We ran r2SCAN+rVV10 on orthorhombic germanium monotelluride (biaxially strained by -1% in the (001) plane) and found that its calculated smallest direct gap is 0.174 eV.
We ran PBE+D3(BJ) on WMo3S3Se5 in P3m1 (-3% biaxial strain in the (0001) plane) and found that its lattice constant a is 3.133 Å, its lattice constant c is 25.27 Å, its density is 7.446 g/cm³, its mean distance to the nearest neighbour is 2.449 Å, its shortest distance from Se to its first shell of neighbours is 2.502 Å and its longest distance from Se to its first shell of neighbours is 2.520 Å.
We ran PET-OMat-S (machine-learned potential) on TiMoN2 in P3m1 and found that its bulk modulus is 214 GPa.
We ran PW91 on InGaPAs in P3m1 (remark: without LO-TO splitting) and found that its top optical phonon is 309 cm⁻¹.